First-principles data

crystal & space group & case & method & result \\
\hline
PtAg3 & P-6m2 & Ga substituting for Pt, 1 in 9 & r2SCAN & mean density of states in a window of roughly ±0.4 eV centred on EF 0.322 states/eV per atom \\
Ga3AlBa2O8 & No. 143 & - & PBEsol & ΔEf -2.5 eV/atom \\